According to r2SCAN+U, tetragonal Cd<sub>2</sub>CoF<sub>6</sub> [P4<sub>2</sub>/mnm] has a NN Co–F separation of 2.03 Å and a NN Cd–F separation of 2.20 Å.